Simulation summary

CsCl-type AlNi, under biaxial strain of +0.8% in the (111) plane by PET-OMat-S (machine-learned potential) (remark: without LO-TO splitting) => maximum zone-center phonon frequency (no LO-TO splitting) 297 cm^-1